Computed values

ordered W0.5Mo0.5N (P-3m1, no. 164) by GGA-PBE => DOS within ~0.2 eV of EF 0.437 states/eV per atom, ⟨vF⟩ 7.352 10⁵ m/s
Co3Pd (Imm2, no. 44), spin-unpolarized by GGA-PBEsol (remark: doubtful) => DOS within ~0.4 eV of EF 2.657 states/eV per atom
HfNbO4 (Pmmn, no. 59) by GGA-PBE => density 8.354 g/cm³, average nearest-neighbor distance 2.050 Å, lattice parameter along the a axis 3.575 Å, unit-cell edge length b 3.592 Å, unit-cell edge length c 10.38 Å, mean Nb-site bond distance (CN = 4) 2.039 Å
InN3ScY (Imm2, no. 44) by SevenNet-l3i5 (machine-learned potential) => V/N 13.2 Å³ per atom
CdS5SeZn5 (P3m1, no. 156) by MACE-MPA-0 (machine-learned potential) => c44 22.24 GPa, polycrystalline Poisson's ratio ν (Hill average) 0.313, polycrystalline longitudinal elastic wave velocity vl 4.780 km s⁻¹, transverse elastic wave velocity in the polycrystal 2.495 km s⁻¹, Debye temperature from elastic constants 297.7 K
BiLi4O12TaV2 (R3, no. 146), (0001) plane strained biaxially by +1.6% by r2SCANh => theoretical band-gap energy 2.49 eV
AlB5N4As2 (P3m1), on the lattice of AlB5N4P2 by rVV10 => DOS within ~0.4 eV of EF 0.297 states/eV per atom
Pb6S7Sn (R-3, no. 148) by SevenNet-0 (machine-learned potential) => E_f -0.52 eV per atom
Mo4Si10V (I4/mmm, no. 139) by PET-OMAD-S (machine-learned potential) => E_f -0.59 eV per atom
Sc4Y3N7 (Cm) by GGA-PBEsol => density 5.140 g/cm³, average nearest-neighbor distance 2.260 Å, lattice parameter along the a axis 10.38 Å, unit-cell edge length b 4.666 Å, unit-cell edge length c 7.341 Å, β (conventional cell) 98.16 °
GeSi3O8 (C2), -0.8% biaxial strain in the (001) plane by rigid-ion Morse (force field) => V/N 14.2 Å³ per atom
AuBr, two-dimensional (2D) nanosheet, -1% equibiaxial in-plane strain by GGA-PBE => average nearest-neighbor distance 2.493 Å, vertical distance between the top and bottom atoms 4.017 Å, min. Br–1NN distance 2.493 Å, longest center-to-vertex distance in the Br coordination polyhedron 2.493 Å
O4SZn (F-43m, no. 216), at 6 gigapascals by GGA-PBE (remark: doubtful) => harmonic mean of the directional hole effective masses 8.026 mₑ
GaAlP2 (R3m), -1.5% biaxial strain in the (0001) plane by LDA => energy relative to the unstrained structure 5.575 meV atom⁻¹, avg. in-plane stress (+ = tension) -2.967 GPa
CuMn2O3 (I4/mmm) by SevenNet-0 (machine-learned potential) => VRH shear modulus G 33.16 GPa, E_VRH 92.25 GPa, c11 242.8 GPa, c12 115.7 GPa, c13 132.7 GPa, c33 129.4 GPa
In3Na (Pm-3m, no. 221) by PET-MAD-S 1.6 (machine-learned potential) => VRH shear modulus G 14.29 GPa, E_VRH 37.30 GPa, c11 48.15 GPa, c12 23.74 GPa, c44 15.88 GPa, polycrystalline Poisson's ratio ν (Hill average) 0.305
TaW7 (C2/m), -2.25% biaxial strain in the (001) plane by PET-MAD-S 1.6 (machine-learned potential) => energy relative to the unstrained structure 20.62 meV atom⁻¹, avg. in-plane stress (+ = tension) -9.329 GPa
HfZrTi2O8 (Pmmm), +2% biaxial strain in the (001) plane by PET-OMat-S (machine-learned potential) => energy relative to the unstrained structure 15.07 meV atom⁻¹, avg. in-plane stress (+ = tension) 9.764 GPa
ordered InP0.5As0.5 (P-4m2, no. 115) by GGA-PBEsol (remark: doubtful: the gap is so narrow that the bands may be crossed or inverted) => theoretical band-gap energy 0.05 eV
ordered Rb0.5Li0.5PbCl3 (P4/mmm, no. 123) by LAK => electron effective mass m* 0.65 mₑ
La2FeCoSi2 (P-4m2) by GGA-PBE (remark: without LO-TO splitting) => highest optical phonon frequency at Γ 367 cm^-1
CsCl-type AlNi by EAM (force field) => total energy with respect to the P213 structure -115.7 meV atom⁻¹
HgNb6Sn (Pm-3, no. 200) by MACE-MPA-0 (machine-learned potential) => V/N 18.9 Å³ per atom
PbGe2Si7 (R3m) by LAK (remark: doubtful: it includes the strain energy of another functional's geometry) => E_f 0.20 eV per atom
Co2Pd (Immm, no. 71), (001) plane strained biaxially by +3% by GGA-PBEsol => lattice parameter along the a axis 2.667 Å, unit-cell edge length b 3.600 Å, unit-cell edge length c 7.701 Å, density 10.07 g/cm³, average nearest-neighbor distance 2.515 Å, min. Pd–1NN distance 2.515 Å
HfSe4Ta, two-dimensional (2D) nanosheet, uniaxial strain εyy = -1%, y in-plane and ⊥ shortest lattice vector by PET-OMat-S (machine-learned potential) => energy relative to the unstrained structure 0.818 meV atom⁻¹, in-plane uniaxial stress (+ tensile, − compressive) -0.715 N/m
WMoSe4, sheet, on the lattice of WMoS4 by LDA => electron affinity χ 3.98 eV
Co2FeO6W (P1, no. 1) by r²SCAN => maximum atom-resolved spin moment 3.960 μB
Nb3ReS4Se4 (P3m1, no. 156), (0001) plane strained biaxially by +2% by GFN1-xTB (tight binding) (remark: doubtful: it relaxed to a cell whose proportions differ from the given one's by over 8%) => DOS within ~0.4 eV of EF 0.921 states/eV per atom, energy relative to the unstrained structure 4.892 meV atom⁻¹, avg. in-plane stress (+ = tension) 2.062 GPa
CdTi (P4/nmm, no. 129) by SCAN (remark: doubtful: it includes the strain energy of another functional's geometry) => E_f -0.11 eV per atom
Pb2O3 (Cmcm), +1% uniaxial strain along [100] by GGA-PBEsol => lattice parameter along the a axis 3.385 Å, unit-cell edge length b 11.05 Å, unit-cell edge length c 8.141 Å, density 10.09 g/cm³, average nearest-neighbor distance 2.249 Å, min. Pb–1NN distance 2.208 Å; vs measured: unstrained Pb2O3 (monoclinic, P21/c): density = 10.05 g/cm³
ZrS2 (Fm-3m) by LDA => V/N 19.3 Å³ per atom